Simulation summary

[BLYP] C15 TaCo2 in Fd-3m, La substituting for Ta, 1 in 8: near-Fermi-level density of states (DOS, window half-width ≈ 0.4 eV) = 1.454 states/eV per atom, spin polarization ratio near the Fermi energy = -2.48 %, net μ_spin per cell = 0.914 μ_B, largest local magnetic moment (spin contribution) = 0.072 μ_B
[rev-vdW-DF2] Zr2Pd9Ge in P4/mmm, tetragonal, neutral point defect Zr_Pd (site 4 of 4), 24-atom simulation cell: near-Fermi-level density of states (DOS, window half-width ≈ 0.4 eV) = 0.365 states/eV per atom
[r²SCAN+rVV10] TiNb3Co8 in P3m1, trigonal, point defect Zr_Nb (next to 12 Co and 4 Nb), 1 of 9 replaced (remark: doubtful): near-Fermi-level density of states (DOS, window half-width ≈ 0.4 eV) = 1.228 states/eV per atom, spin polarization ratio near the Fermi energy = -19.78 %, net μ_spin per cell = 34.56 μ_B, largest local magnetic moment (spin contribution) = 1.742 μ_B
[HSE] LaYPd2 in P4/mmm: near-Fermi-level density of states (DOS, window half-width ≈ 0.4 eV) = 0.630 states/eV per atom